Calculated properties

At the HSE06 ΔSCF on r2SCAN+rVV10 geometries level, a surface Al atom (bonded to 6 O; 3.6 Å below the surface's top heavy atom; one of 14 alike) of chlorinated α-Al2O3(0001), with 5.1 terminal Cl and 5.1 bridging OH per nm² (remark: its lab check passed, but had no case like this) shows an Al 2p3/2 BE shift from the substrate signal of -0.27 eV.